First-principles data

- NaSnP [Cmc2₁], germanium dopant on a phosphorus site (Ge(P)), under +1% of biaxial strain in the (10-10) plane (on the ordered crystal's own axes), 1 in 8: PBEsol (remark: doubtful) net spin magnetization integrated over the cell 0.343 μ_B, largest single-site spin moment (m_max) 0.046 μ_B